DFT results

SrBi₂InO₆ (space group R3) by r2SCAN meta-GGA (remark: metallic, and in good metals electrons carry most of the heat) → B/G 3.98, longitudinal speed of sound 4.43 km/s, shear-wave speed c_s 1.92 km/s, Debye velocity 2.17 km/s, Debye temperature θ_D 259 K, lower limit of lattice thermal conductivity 0.74 W/m-K
Rb₂Hg₃Br₈ (space group C2/m) by r²SCAN+rVV10 → minimum mercury–bromine bond distance d_min 2.47 angstrom, minimum rubidium–bromine bond distance d_min 3.41 angstrom
Fe13Co3 (space group P4/mmm) by r2SCAN meta-GGA → occupation n_3d per Fe atom 6.8, occupied Fe 3d band centre relative to E_F -2.41 eV, occupation n_3d per Co atom 7.8, occupied Co 3d band centre relative to E_F -2.49 eV
AlSnSe₂ (space group I4/mcm) by r²SCAN+rVV10 → rigidity modulus 14.7 GPa, Young's modulus (Y) 39.2 GPa, Poisson's ratio ν 0.34, ρ 4.84 g cm⁻³, bulk modulus 39.9 GPa, universal anisotropy index (5G_V/G_R + K_V/K_R − 6) 3.0
CuNiMnSe₄ (space group Imma) by r2SCAN meta-GGA → N(E_F) 0.41 per eV per atom
Hg₃Tl₆SeS₂ (space group C2/m) by r²SCAN+rVV10 → occupied Se 4p band centre relative to E_F -2.71 eV, occupation n_3p per S atom 4.5, occupied S 3p band centre relative to E_F -2.96 eV
copper(II) ultraphosphate (space group P1̄) by r²SCAN+U → T_Curie 1.4 K, magnetic ordering temperature in the mean-field approximation 3.6 K, asymptotic Curie temperature 3.6 K, bandwidth of the spin-wave dispersion 3.7 meV
Pd3Cu2Au7 (space group Fmmm) by r2SCAN meta-GGA → ε_1 at 633 nm -7.1, imaginary part of the dielectric function at 633 nm 14
TiWAs4 (space group Cm) by r2SCAN meta-GGA → bulk modulus K 133 GPa
SrAgZn₂Sn (space group Imm2) by r2SCAN meta-GGA → spectral width of the hyperbolic regime 0.00 eV, ⟨ε_2^inter⟩ (800–2500 nm) 21
Sr₂Zn₅Si₃ (space group P4mm) by r2SCAN meta-GGA → unscreened free-carrier plasma energy ħω_p 4.08 eV, lowest bare plasma energy over all polarisations 2.12 eV, lowest plasmon energy 13.39 eV, solar-weighted absorptance of an optically thick sample 48 %, VLT (10 nm film) 23 %, spectral width of the hyperbolic regime 0.51 eV
Mn₂Si (space group Immm) by r2SCAN meta-GGA → atomic volume 12.7 Å^3/atom
TlInNpCl6 (space group P42nm) by r²SCAN+rVV10 → electron effective mass in the ab plane 24 mₑ
SrPd3As2 (space group C2/m) by r2SCAN meta-GGA → plasma frequency 2.56 eV, v_F,rms 3.29 ×10⁵ m/s, resistivity–mean free path product (ρλ) 27.2 ×10⁻¹⁶ Ω m², lowest plasma frequency ω_p 1.97 eV, highest plasma frequency ω_p in any direction 3.22 eV, ρ × λ (best axis) 18.7 ×10⁻¹⁶ Ω m²
C30H22Co2N4O10 (space group P-1) by HSE06 hybrid DFT → calculated direct band gap 3.47 eV
Cs₂NaC₆N₉ (space group P6₃/m) by r2SCAN meta-GGA → electron effective mass in the ab plane 0.80 mₑ, electron effective mass along c 0.88 mₑ
Ba₂ZnMoO₆ (space group Fm3̄m) by r2SCAN meta-GGA → occupation n_5p per Ba atom 5.9, centroid of the occupied Ba 5p PDOS (E_VBM = 0) -10.28 eV, occupation n_3d per Zn atom 10, centroid of the occupied Zn 3d PDOS (E_VBM = 0) -4.31 eV, occupation n_4d per Mo atom 3.4, centroid of the occupied Mo 4d PDOS (E_VBM = 0) -3.98 eV
SrPd₄CuSn₂ (space group R3̄m) by r2SCAN meta-GGA → Bader volume averaged over Sr sites 19.9 Å^3, Bader volume averaged over Pd sites 21.1 Å^3, Bader volume averaged over Cu sites 11.6 Å^3, Bader volume averaged over Sn sites 20.3 Å^3
Ta₃WB₄ (space group Pm) by r2SCAN meta-GGA → EFG V_zz (W) -1.83 ×10²¹ V/m², electric field gradient asymmetry η at the tungsten nucleus 0.92
Ce(NH₃)₃Cl₃ (space group P1̄) by r²SCAN+rVV10 → VB1–VB2 splitting in the spin channel of the VBM 0.08 eV, absolute energy difference between the majority- and minority-spin VBMs 2.95 eV
PdZn₁₅ (space group P6̄m2) by r2SCAN meta-GGA → atomic volume 14.0 Å^3/atom
L21 CeAu₂In by r2SCAN meta-GGA → intensity reflection coefficient at 450 nm 40 %, intensity reflection coefficient at 550 nm 56 %, intensity reflection coefficient at 633 nm 62 %, intensity reflection coefficient at 650 nm 65 %
VPtB (space group Cmcm) by r2SCAN meta-GGA → (ρλ)_max (worst transport axis) 26.3 ×10⁻¹⁶ Ω m²
NbRh (space group P2/m) by r2SCAN meta-GGA → spectral width of the hyperbolic regime 0.00 eV, ⟨ε_2^inter⟩ (800–2500 nm) 53